r2SCAN gives MgBiLiO$_4$ (Imma, No. 74) a bismuth 6s occupation number per atom of 1.0, a mean energy of the filled bismuth 6s states measured from the valence band edge of -8.24 eV, a bismuth 6p occupation number per atom of 1.1, a mean energy of the filled bismuth 6p states measured from the valence band edge of -3.50 eV, an oxygen 2p occupation number per atom of 5.1 and a mean energy of the filled oxygen 2p states measured from the valence band edge of -1.53 eV.
r2SCAN+U predicts that UCaNa$_2$O$_4$ (P2/m, No. 10) has a uranium 6d occupation number per atom of 1.6, a mean energy of the filled uranium 6d states measured from the valence band edge of -5.04 eV, a uranium 5f occupation number per atom of 2.8, a mean energy of the filled uranium 5f states measured from the valence band edge of -1.44 eV, an oxygen 2p occupation number per atom of 5.0 and a mean energy of the filled oxygen 2p states measured from the valence band edge of -4.23 eV.
r2SCAN gives FeMnSrP2 (I-4m2) a manganese 3d occupation number per atom of 5.7, an occupied Mn 3d band centre relative to E$_F$ of -3.38 eV, an iron 3d occupation number per atom of 6.8, an occupied Fe 3d band centre relative to E$_F$ of -2.79 eV, a phosphorus 3p occupation number per atom of 4.3 and an occupied P 3p band centre relative to E$_F$ of -3.88 eV.
r2SCAN+rVV10 predicts that BaRb$_2$O$_2$ (P2$_1$/c, No. 14) has a rubidium 4p occupation number per atom of 6.0, a mean energy of the filled rubidium 4p states measured from the valence band edge of -10.93 eV, a barium 5p occupation number per atom of 5.9, a mean energy of the filled barium 5p states measured from the valence band edge of -11.09 eV, an oxygen 2p occupation number per atom of 5.4 and a mean energy of the filled oxygen 2p states measured from the valence band edge of -0.79 eV.
r2SCAN gives Rh$_2$SiAs (Pmc2$_1$, No. 26) an arsenic 4p occupation number per atom of 3.3 and an occupied As 4p band centre relative to E$_F$ of -4.88 eV.
r2SCAN+rVV10 predicts that Pa$_2$CaSe$_6$ (C2/m, No. 12) has a protactinium 6d occupation number per atom of 2.8, a protactinium 5f occupation number per atom of 1.7, a mean energy of the filled protactinium 5f states measured from the valence band edge of -0.92 eV, a selenium 4p occupation number per atom of 4.4 and a mean energy of the filled selenium 4p states measured from the valence band edge of -1.50 eV.
r2SCAN predicts that CuSc$_3$ (Immm, No. 71) has a scandium 3d occupation number per atom of 1.9, an occupied Sc 3d band centre relative to E$_F$ of -1.12 eV, a copper 3d occupation number per atom of 9.7 and an occupied Cu 3d band centre relative to E$_F$ of -3.38 eV.
r2SCAN+rVV10 gives C$_2$H$_{10}$ClFeN$_6$O$_3$S$_2$ (P-1, No. 2) an iron 3d occupation number per atom of 6.4, a mean energy of the filled iron 3d states measured from the valence band edge of -1.93 eV, a carbon 2p occupation number per atom of 1.9, a mean energy of the filled carbon 2p states measured from the valence band edge of -6.49 eV, an oxygen 2p occupation number per atom of 4.3 and a mean energy of the filled oxygen 2p states measured from the valence band edge of -5.64 eV.
r2SCAN predicts that HfCuGaAl (Pmmm) has a hafnium 5d occupation number per atom of 3.5, an occupied Hf 5d band centre relative to E$_F$ of -2.43 eV, a copper 3d occupation number per atom of 9.7, an occupied Cu 3d band centre relative to E$_F$ of -3.21 eV, a gallium 4s occupation number per atom of 1.0 and an occupied Ga 4s band centre relative to E$_F$ of -6.95 eV.
r2SCAN gives AlAuNi (I4mm, No. 107) a nickel 3d occupation number per atom of 9.0, an occupied Ni 3d band centre relative to E$_F$ of -1.72 eV, a gold 5d occupation number per atom of 9.6, an occupied Au 5d band centre relative to E$_F$ of -5.41 eV, an aluminum 3p occupation number per atom of 2.5 and an occupied Al 3p band centre relative to E$_F$ of -4.64 eV.
r2SCAN gives AuPt$_3$As$_8$ (R-3, No. 148) an arsenic 4p occupation number per atom of 3.4 and an occupied As 4p band centre relative to E$_F$ of -4.30 eV.
r2SCAN predicts that Fe2GdGe2 (I4/mmm) has a gadolinium 5d occupation number per atom of 2.3, an occupied Gd 5d band centre relative to E$_F$ of -2.80 eV, a gadolinium 4f occupation number per atom of 7.1, an occupied Gd 4f band centre relative to E$_F$ of -5.16 eV, an iron 3d occupation number per atom of 6.7 and an occupied Fe 3d band centre relative to E$_F$ of -2.68 eV.